When Ga substituting for Hg in Cd3HgS4 (space group Amm2) (1 in 4) is calculated with r2SCAN, the calculated max. energy gap near EF is 1.007 eV and the calculated E_LUMO − E_HOMO is 0.000 eV.